First-principles data

| crystal | space group | theory | remark | total magnetic moment per atom [Bohr magnetons per atom] |
|---|---|---|---|---|
| Ce$_{2}$Mn$_{2}$Fe$_{15}$ | R$\bar{3}$m | r2SCAN meta-GGA | - | 2.27 |
| NaLiSiF$_{6}$ | P312 | r²SCANh | - | 0.00 |
| CaMgBeN$_{2}$ | P4/nmm | r²SCAN+rVV10 | - | 0.00 |
| CeIrGe | Pnma | r2SCAN meta-GGA | the magnetic order is undecided | 0.00 |
| Ba$_{2}$SbCl | Pnma | r²SCAN+rVV10 | - | 0.00 |
| Cs$_{2}$NaLuF$_{6}$ | Fm$\bar{3}$m | PBE0 | - | 0.00 |
| Ba$_{2}$OTe | P4/nmm | HSEsol | - | 0.00 |
| Pb$_{2}$ReTcO$_{6}$ | Imma | r2SCAN meta-GGA | - | 0.00 |
| defect spinel Zn$_{2}$Ti$_{3}$O$_{8}$ | - | r2SCAN meta-GGA | - | 0.00 |
| MgSiF$_{6}$ | R$\bar{3}$ | r2SCAN meta-GGA | - | 0.00 |
| Li$_{2}$SiF$_{6}$ | P312 | PBE0 | - | 0.00 |
| Lu5IrBi2 | I4/mcm | r2SCAN meta-GGA | - | 0.00 |
| Li$_{4}$CuAlSe$_{4}$ | P2$_{1}$ | r²SCAN+rVV10 | - | 0.00 |
| Th$_{3}$Zn$_{2}$Sn$_{4}$ | I$\bar{4}$2d | r2SCAN meta-GGA | - | 0.00 |
| Na$_{2}$Sr$_{2}$W$_{3}$O$_{12}$ | R32 | HSE06 hybrid DFT | - | 0.00 |
| AgInSnS$_{4}$ | Imma | r²SCAN+rVV10 | - | 0.00 |